Computed values

the reaction of SnH<sub>3</sub>(CH<sub>3</sub>) with H<sub>2</sub> to form SnH<sub>4</sub> and CH<sub>4</sub> in the gas phase was studied in ωB97X-D3(BJ), where its internuclear separation of the reacting Sn–C bond in the first reactant equals 2.13 angstrom, its MBO(Sn–C) for the reacting bond in the first reactant equals 1.04, its Sn partial charge in the first reactant (Hirshfeld scheme) equals 0.39 e, its reactive hydrogen–hydrogen bond length in the second reactant equals 0.76 angstrom and its H-H Mayer bond order (reacting bond, second reactant) equals 1.00.